{"compound": "Im-3 IrP3(100) on P42/nmc ZrO2(001)", "method": "r²SCAN+rVV10", "work of separation [J/m²]": 0.76, "shortest distance across [Å]": 1.64, "interface dipole [eV]": 0.92}
{"compound": "CsPbF₃(100)/PtS(101) junction", "method": "r²SCAN+rVV10", "work of separation [J/m²]": 0.71, "shortest distance across [Å]": 2.12, "interface dipole [eV]": -1.93}
{"compound": "BaS₃(101)/Cs₂S₃(110) junction", "method": "r²SCAN+rVV10", "work of separation [J/m²]": 0.52, "shortest distance across [Å]": 3.06, "interface dipole [eV]": 0.14}
{"compound": "ZnSe(110)/ZnIn₂Se₄(100) junction", "method": "r²SCAN+rVV10", "work of separation [J/m²]": 0.26, "shortest distance across [Å]": 2.41, "interface dipole [eV]": -0.51}
{"compound": "RuB₂(100)/Ru(0001) junction", "method": "r²SCAN+rVV10", "work of separation [J/m²]": 4.60, "shortest distance across [Å]": 2.10, "contact potential [eV]": 0.03}
{"compound": "Te₂SO₇(110)/PbO(100) junction", "method": "r²SCAN+rVV10", "work of separation [J/m²]": 0.30, "shortest distance across [Å]": 3.05, "interface dipole [eV]": 0.75}
{"compound": "PtS₂(0001)/BAs(111)B junction", "method": "r²SCAN+rVV10", "work of separation [J/m²]": 0.76, "shortest distance across [Å]": 1.93, "interface dipole [eV]": 0.32}
{"compound": "Sr₃As₄(110)/AcOCl(001) junction", "method": "r²SCAN+rVV10", "work of separation [J/m²]": 0.46, "shortest distance across [Å]": 2.89, "interface dipole [eV]": -0.34}
{"compound": "VB₂(10-11)/ZnSb(001) junction", "method": "r²SCAN+rVV10", "remark": "this method failed a lab check: work of separation", "work of separation [J/m²]": 1.33}
{"compound": "R-3m LiPb(11-20) on Fm-3m Ag(110)", "method": "r²SCAN+rVV10", "work of separation [J/m²]": 1.60, "shortest distance across [Å]": 2.77, "contact potential [eV]": -0.39}
{"compound": "Fm-3m Ir(111) on Im-3m Fe(111)", "method": "r²SCAN+rVV10", "work of separation [J/m²]": 4.70, "shortest distance across [Å]": 2.41, "contact potential [eV]": 1.80}
{"compound": "Ni₃Se₂(10-11)/MgSiAs₂(001) junction", "method": "r²SCAN+rVV10", "remark": "this method failed a lab check: work of separation", "work of separation [J/m²]": 1.27}
{"compound": "SrPd₂(111)/Pt(111) junction", "method": "r²SCAN+rVV10", "work of separation [J/m²]": 2.92, "shortest distance across [Å]": 2.72, "contact potential [eV]": -2.98}
{"compound": "Mg(10-11)/HfS₃(001) junction", "method": "r²SCAN+rVV10", "remark": "this method failed a lab check: work of separation", "work of separation [J/m²]": 1.21}
{"compound": "Pd(001)/Si₃N₄(0001) (α-silicon nitride structure)", "method": "r²SCAN+rVV10", "remark": "this method failed its lab check", "work of separation [J/m²]": 2.28, "work of adhesion (at most twice the metal's surface energy) [J/m²]": 2.28, "contact angle [degrees]": 85}
{"compound": "LuN(100)/SrTiN₂(001) junction", "method": "r²SCAN+rVV10", "work of separation [J/m²]": 0.72, "shortest distance across [Å]": 2.52, "interface dipole [eV]": 1.36}